compound & system & functional & remark & result \\
\hline
(Zn, Ta) co-doped layered hexagonal AlN with 4.17% Zn and 2.08% Ta on the cation sites, layers held flat & zero pressure, one Al45Zn2TaN48 SQS & LDA & the same calculation in HSE06 missed its lab check & computed band gap (counting any defect levels) 2.1 eV \\
a-In–Ga–Zn–O with cation ratio In:Ga:Zn = 3:2:1 & Ga atom (bonded to 4 O at 1.82 to 1.89 Å), melt-quench model no. 1, without defects & r²SCAN & such values missed their lab check; a learned potential made the glass & ⁷¹Ga quadrupolar coupling constant C_Q -11.6 MHz; EFG asymmetry parameter η 0.80 \\